First-principles data

With r2SCAN, we obtain for paraelectric BaAl2O4 a band gap pressure coefficient of 31.2 meV/GPa, a theoretical ∂Eg/∂(ln V) of -2.93 eV, a theoretical V(∂Eg^dir/∂V) of -3.70 eV and an incompressibility K of 93.7 GPa.

Calculations on orthorhombic Cr1 Fe14 Si1 (space group Cmmm, No. 65) with r2SCAN yield a magnetization M of 2.06 μ_B/atom.